DFT results

Ca in a 250 nm Ga₁₈In₁₈N₃₆ layer doped at 1 × 10¹⁸ cm⁻³
functional: drift-diffusion with HSE06 capture coefficients and PBE+U band edges corrected to HSE06
open-circuit voltage: 1.21 V

Ca in a 250 nm thick Ga₂₁In₁₅N₃₆ layer doped to 3 × 10¹⁶ cm⁻³
functional: drift-diffusion with HSE06 capture coefficients and PBE+U band edges corrected to HSE06
open-circuit voltage: 1.49 V